Simulation summary

Cl diffusion along the Σ11 symmetric tilt grain boundary of fcc Cu with boundary plane (332) and tilt axis [1-10] was studied in RPBE (remark: the same calculation in r2SCAN missed its lab check), where its migration barrier of the Cl_Cu–V_Cu complex in the [1-10] direction equals 0.63 eV, its migration barrier of the Cl_Cu–V_Cu complex in the [11-3] direction equals 1.20 eV, its migration activation energy Em of interstitial(cy) Cl parallel to [1-10] equals 0.31 eV and its migration activation energy Em of interstitial(cy) Cl parallel to [11-3] equals 1.31 eV.